{"compound": "the gas-phase ion-pair formation e⁻ + MoMe → Mo⁺ + CH3⁻ + e⁻", "method": "r2SCAN-D4//ωB97X-D3(BJ)", "remark": "not checked against measurements", "0 K thermochemical limit for the reaction [eV]": 9.55}
{"compound": "Cl-terminated Si(001)-(2×1)", "system": "reaction C (second layer) + Si (top layer) → C (top layer) + Si (second layer) (direct exchange between the top two layers; the two bonded atoms swap places directly, with no adatom or vacancy to help), 2.36 nm² simulation cell", "method": "RPBE//r2SCAN+rVV10", "remark": "not checked against measurements", "net energy change on reaction, ΔE [eV]": 1.21}
{"compound": "the gas-phase ion-pair formation e⁻ + Mo(C2H4)(CO)5 → Mo(C2H4)(CO)4⁻ + CO⁺ + e⁻", "method": "PBE0-D3(BJ)//ωB97X-D3(BJ)", "remark": "not checked against measurements", "0 K thermochemical limit for the reaction [eV]": 13.85}
{"compound": "an isolated pair of neutral Ga and Cs atoms", "system": "lowest electronic state found, head-on collision, by centre-of-mass energy", "method": "scalar-relativistic CCSD(T)", "remark": "not checked against measurements", "closest-approach distance at 1000 eV [Å]": 0.659, "closest-approach distance at 3000 eV [Å]": 0.4668}
{"compound": "SiClF surface species on tetragonal MoSi₂(110) with Mo and Si in the outermost layer", "method": "rev-vdW-DF2", "closest Si(ads)–Mo(surf) contact [Å]": 2.37, "intra-adsorbate F–Si bond length [Å]": 1.62, "intra-adsorbate Si–Cl bond length [Å]": 2.09}
{"compound": "AlCl adlayer on Al-terminated RuAl(100)", "system": "periodic surface cell of 1.07 square nanometres", "method": "optB88-vdW//rev-vdW-DF2", "remark": "not checked against measurements; at best metastable in rev-vdW-DF2", "average chemisorption or physisorption energy per adsorbate at 11.2 per nm², negative if bound [eV]": -1.39}
{"compound": "amorphous In-Zn-O with In:Zn = 2:1", "system": "O atom (bonded to 2 In and 2 Zn at 2.00 to 2.19 Å), pristine, quenched model 1", "method": "DFT (r2SCAN)", "remark": "such values missed their lab check; a learned potential made the glass", "oxygen-17 quadrupolar coupling C_Q [MHz]": -2.70, "quadrupolar asymmetry parameter ηQ": 0.56}
{"compound": "cyclo[CH(CH₂CH₃)CH₂CH₂CH₂CH₂CH₂]* on Ru(101̄5)", "method": "rev-vdW-DF2", "closest C(ads)–Ru(surf) contact [Å]": 2.53, "r_max(C–C), adsorbate-internal bonds [Å]": 1.54, "intra-adsorbate C–H bond length [Å]": 1.14}
{"compound": "clean NiAl (110) facet", "system": "aniline adsorbed, 0.92 nm² periodic slab model", "method": "r2SCAN+rVV10", "remark": "not checked against measurements", "molecular adsorption energy, E(surface + molecule) − E(surface) − E(molecule) [eV]": -1.09}
{"compound": "an isolated pair of neutral Kr and In atoms", "system": "lowest electronic state found, relative to the separate atoms", "method": "scalar-relativistic LDA", "remark": "not checked against measurements", "interaction energy at a separation of 3.5 Å [eV]": -0.109}
{"compound": "MoNCl₄ adsorbed on the Mo/N-terminated (001) surface of β-Mo₂N", "method": "rev-vdW-DF2", "remark": "some starts fell apart, so it may be short-lived", "Bader charge on the adsorbate (net) [e]": -1.54, "adsorption-induced work function change at a coverage of one adsorbate per 1.08 nm² [eV]": 1.33, "harmonic ν_max of the adsorbate [cm⁻¹]": 890}
{"compound": "a-In–Ga–Zn–O with cation ratio In:Ga:Zn = 5:1:6", "system": "O atom (bonded to 1 In, 1 Ga and 1 Zn at 1.79 to 2.11 Å), pristine, quenched model 2", "method": "r2SCAN with semicore states", "remark": "such values missed their lab check; a learned potential made the glass", "oxygen-17 quadrupolar coupling C_Q [MHz]": 3.19}